r2SCAN with spin–orbit coupling run on FeCo4Ge [No. 12] finished: anisotropy field = 0.13 T, magnetic hardness parameter √(K/(μ₀M_s²)) = 0.20, upper limit of the energy product = 152 kJ/m³
r2SCAN with spin–orbit coupling run on MnPt2Au [No. 123] finished: anisotropy field = 13 T
r2SCAN with spin–orbit coupling run on Ni8PdPt6 [C2/m] finished: anisotropy field = 19 T
r2SCAN with spin–orbit coupling run on Th2Fe17H3 [No. 166] finished: anisotropy field = 11 T
r2SCAN with spin–orbit coupling run on AlCrF5 [No. 71] finished: anisotropy field = 1.0 T